Computed values

| compound | theory | remark | breaking Hf-Cl bond distance at the TS [Å] | abs(ν_imag) at the TS, rigid slab [1/cm] | net Bader charge on the adsorbate in the activated complex [e] | ZPE correction to the forward barrier [eV] |
|---|---|---|---|---|---|---|
| reaction Hf(HCl)Cp2(NH)Cl* → HfCp2(NH)Cl* + HCl* on Hf/N-terminated HfN(100) | rev-vdW-DF2 | the barrier may be far too high, as the path may not begin at the reactant's lowest pose; a reactant or product has no intact minimum | 3.36 | 24 | -0.95 | 0.12 |